formula	symmetry	system	functional	remark	result
Co4PtAl5	P4/mmm	sheared by +3.38% between the [110] and [001] axes	hybrid DFT (HSE06)	without LO-TO splitting	highest optical phonon frequency at Γ 445 cm-1
NbIr2	I4/mmm	-	DFT (r2SCAN)	without LO-TO splitting	highest optical phonon frequency at Γ 179 cm-1
IrPd3	I4/mmm	-	hybrid DFT (HSE06)	-	mean density of states in a window of roughly ±0.2 eV centred on E_F 0.847 states/eV per atom; mean Fermi velocity ⟨v_F⟩ 4.055 10⁵ m/s
In2Al5P3As4	R3m	-	SevenNet-0 (machine-learned potential)	-	C44 20.60 GPa; Poisson's ratio (Hill) 0.316; calculated Vickers hardness (empirical relation) 4.093 GPa; longitudinal wave velocity of the polycrystalline aggregate 5.178 km/s; shear sound speed (polycrystalline) 2.684 km/s; elastic-constant Debye temperature T_D 310.7 K